Calculated properties

Within HSE06, Ca₅BaTe₆ in C2/m, #12 is found to have a high-frequency dielectric constant of 5.75, a refractive index n of 2.40, an optical birefringence of 0.001, a below-gap reflectance of 0.169 and an electronic contribution to the polarizability of 59.4 Å³ per formula unit.

Within r2SCAN, Tb2O3 in Ia-3 is found to have a frequency of the highest polar LO mode of 601 1/cm.